We ran r²SCAN on ordered Ti0.5Zr1.5Ga in Fmm2 and found that its formation energy is -0.47 eV per atom.

When ordered In0.2Ga0.8P in R3m is calculated with r2SCAN+SOC (remark: doubtful: it includes the strain energy of another functional's geometry), the formation energy is -0.47 eV per atom.

We ran vdW-DF-cx on AlPtSc in P-62m (remark: doubtful: it includes the strain energy of another functional's geometry) and found that its formation energy is -1.13 eV per atom.

When ZrLi2AgNaO4 in Cm is calculated with MACE-MPA-0 (machine-learned potential), the formation energy is -2.10 eV per atom.